DFT results

At the GAM level, Fe2CoNi4W in P4/mmm (2 + 2 superlattice) shows an average volume per atom of 11.7 Å^3/atom. At the r2SCAN level, TaAg in Cmme shows an E_form of 0.14 eV per atom. At the r2SCAN level, Cr3Sn in P63/mmc shows a mass density of 8.081 g/cm³, a mean nearest-neighbor separation of 2.450 Å, a length of lattice vector a of 5.546 Å, a c of 4.238 Å and an average nearest-neighbor distance around Sn (CN = 12) of 2.799 Å. According to PET-OMat-S (machine-learned potential), Pt5Pb in Cmmm has a B0 of 184 GPa.